With HSE06-D3(BJ)//r2SCAN+rVV10, we obtain for the reaction GeH2(g) + H* → GeH3* (insertion in a surface bond) at a surface Si atom that is rebonded to a step on stepped H-covered Si(001)-(2×1) with SB steps of the rebonded type (lateral cell area of 4.73 nm²) (remark: not checked against measurements) an energy of adsorption before reaction, with negative values for bound states of -1.11 eV and an overall reaction energy, from the separated reactants to the product of -2.31 eV.